DFT results

O-covered Mo5Si3(110) surface with Si termination (atomic O adlayer) (in-plane cell area 1.01 nm²) was studied in optB88-vdW//rev-vdW-DF2 (remark: not checked against measurements; the surface itself rearranges; at best metastable in rev-vdW-DF2), where its average formation energy per adsorbate with respect to O2 gas, 23.9 adsorbates/nm² equals -3.38 eV.
A defect pair of a missing carbon atom and carbon-site boron in rock salt TiC [Fm-3m, cubic] (at the energy minimum of the migration path) was studied in PBEsol (remark: a rival form or path lies close; not checked against measurements), where its relaxation volume equals 2.8 Å^3.
bcc W Σ3 (111)[1-10] symmetric tilt grain boundary containing Ni solute (one solute per 0.70 nm² of boundary area) was studied in RPBE (remark: only its sign in r2SCAN was checked against measurements), where its change in Griffith work of interfacial separation per solute atom (Rice-Wang, negative if embrittling), solute at the energetically preferred site on either fracture surface equals -0.02 eV.
Within PBEsol on r2SCAN+rVV10 geometries, a freestanding (111)-oriented HfO2 thin film 6 cation layers thick, cut from the ferroelectric orthorhombic Pca2_1 phase (1×2 slab, polar c axis, OH⁻ and H⁺ adsorbed on the positive and negative faces respectively, 2 of each per 90 Å² cell) (remark: not checked against measurements) is found to have a surface energy σ (mean of both faces, relative to the crystal and free H2O at 0 K) of 0.99 J m⁻², an E_form from bulk monoclinic P21/c and free molecular H2O at 0 K of 292.5 meV per cation, a total energy of the corresponding bulk phase relative to the bulk m-phase (P21/c) of 60.0 meV per cation and a formation energy per pair of surface charges from the clean film and H2O (negative when energetically favoured) of -2.598 eV.
polar orthorhombic (Pca21) Hf0.5Zr0.5O2 with Gd on 6.25% of the cation sites and compensating vacancies on 1.56% of the O sites (film orientation (001), +3% biaxial strain, Hf15Zr15Gd2O63 simulation cell, one quasi-random structure) was studied in r2SCAN+rVV10, where its Q_Bader(Gd), mean equals 2.21 e, its Q_Bader(Hf), mean equals 2.73 e, its Q_Bader(Zr), mean equals 2.69 e and its Q_Bader(O), mean equals -1.36 e.
Hacac adsorbed on Co/Si-terminated CoSi(100) (Hacac: acetylacetone (enol)) was studied in optB88-vdW//rev-vdW-DF2 (remark: the same calculation in rev-vdW-DF2 missed its lab check), where its binding energy to the surface (negative if bound) equals -1.66 eV and its energy of formation from CH4(g), H2O(g) and H2(g) equals 3.57 eV.
the gas-phase reaction As(NCO)3 → As(NCO)2 + NCO was studied in a collision-limit estimate on r2SCAN-D4//PBE0-D3(BJ) (remark: not checked against measurements), where its upper limit of log10 k∞ (k∞ in s⁻¹) at 200 °C equals -15.1, its upper limit of log10 k∞ (k∞ in s⁻¹) at 300 °C equals -9.2 and its upper limit of log10 k∞ (k∞ in s⁻¹) at 400 °C equals -5.0.
Within HSE06, an O vacancy near the interface of amorphous HfO2 on amorphous Al2O3 (5.2 Å into the amorphous HfO2 from interface 2, at a site bonded to 4 Hf) (remark: one site in one model; the glass itself may hold the carrier; this method missed its lab check; includes rebonding) is found to have a charge transition level above the a-HfO2 VBM for -2 → -1, at the fixed geometry of the initial charge state of 4.35 eV, a relaxation energy after the vertical transition from charge -2 to -1 of 0.83 eV and a mass-weighted distortion ΔQ (-1/-2) of 9.1 amu^½ Å.
Within LAK on r2SCAN geometries, a Zn atom (bonded to 4 O at 1.91 to 2.05 Å) in low-density amorphous InGaZnO4 (4.75 g/cm³) (defect-free, melt-quenched sample 2) (remark: such values missed their lab check; a learned potential made the glass) is found to have an electric quadrupole interaction constant C_Q(⁶⁷Zn) of -18.6 MHz.
Within r2SCAN, an In atom (bonded to 5 O; 3.54 Å from the defect) at interstitial H (charge -1; as a hydroxyl; nearest metals Ga at 2.5 Å, Zn at 2.7 Å, In at 2.7 Å, Zn at 3.1 Å and In at 3.2 Å) in amorphous mixed oxide of indium, gallium and zinc in the atomic proportions 4:1:1 (remark: not checked against measurements; a learned potential made the glass; it may ionize in a larger cell; metals trap two of the electrons, and in HSE06 such forms are almost never as stable as charge +1; without the cell's charged background, about 0.2 eV higher per unit of positive charge; with the core hole its sign may differ) is found to have an In 1s XPS binding energy shift (initial-state approximation) referenced to the mean of all In sites in the defect-free film of -0.16 eV and an initial-state ΔBE(In 1s) vs. the same atom without the defect of 0.01 eV.
TiAl3-type TaPd3 (at the r2SCAN equilibrium geometry) was studied in LAK, where its average carrier speed at the Fermi level equals 6.45 ×10⁵ m/s.
The reaction O-[C4H12NSi]* + Hf(NMe2)4 → O-Hf(NMe2)3* + [C4H12NSi]NMe2 (Hf(NMe2)4 = tetrakis(dimethylamido)hafnium) at a full inhibitor layer of bis(dimethylamino)dimethylsilane (bound by SiMe2(NMe2)2 + H* → SiC4H12N* + C2H7N; 2.1 per nm²) on a-SiO2 with an OH site density of 4.1 sites/nm² (A = 1.45 nm² per cell) was studied in HSE06-D3(BJ)//r2SCAN+rVV10 (remark: not checked against measurements; one patch of a glass that a learned potential made; the slab has a lower form), where its apparent activation energy relative to the separated reactants equals 1.43 eV, its surface reaction barrier starting from the adsorbed state equals 2.19 eV, its final-state energy with products adsorbed, relative to reactants at infinite separation equals 0.08 eV and its ΔE_r for non-interacting reactants going to non-interacting products equals -0.36 eV.
Within unimolecular rate theory on ωB97M(2)//PBE0-D3(BJ), gaseous SiF3N(CH3)2 (10 Pa diluted in 100 Pa N2) (remark: the same calculation in ωB97M-V missed its lab check on main-group rates) is found to have a log10 of the upper-bound overall first-order rate of one-step unimolecular decomposition in s⁻¹ at 100 °C of -33.3, a log10 of the upper-bound overall first-order rate of one-step unimolecular decomposition in s⁻¹ at 200 °C of -22.3, a log10 of the upper-bound overall first-order rate of one-step unimolecular decomposition in s⁻¹ at 300 °C of -15.0, a log10 of the upper-bound overall first-order rate of one-step unimolecular decomposition in s⁻¹ at 400 °C of -9.9 and a temperature at which the upper bound on the total single-step unimolecular decomposition rate constant reaches 0.01 s⁻¹ of 650 °C.
Within PBE0-D3(BJ), the gas-phase reaction HfPh(OMe)3 → Hf(OMe)3 + Ph is found to have a reactant Hf-C distance to the leaving group of 2.226 angstrom, a cumulative Wiberg-Mayer bond order of the leaving ligand to the remaining fragment of 0.77, a relaxed force constant of the breaking bond of 196 N/m, a q_Bader(leaving ligand) in the reactant of -0.60 e and an unrelaxed electronic dissociation energy of 387 kJ mol⁻¹.
A defect pair of hydrogen in an interstitial position and carbon-site nitrogen in 3C-SiC [F-43m, cubic] (lowest-energy configuration for each charge state) was studied in HSE06 (remark: not checked against measurements), where its lowest principal value of the force dipole tensor at defect charge q = 0 (positive when it dilates the crystal) equals -2.4 eV, its second-largest principal component of the elastic dipole tensor for charge state 0 (positive if the defect expands the lattice) equals -0.3 eV and its largest eigenvalue of the defect force-dipole tensor at charge 0 (positive when the defect expands the lattice) equals 0.6 eV.
Within ωB97M-V//ωB97X-D3(BJ), the gas-phase dissociation GeF2Br2⁺ → GeF2Br⁺ + Br (remark: not checked against measurements) is found to have a ΔE of dissociation at 0 K of 1.22 eV.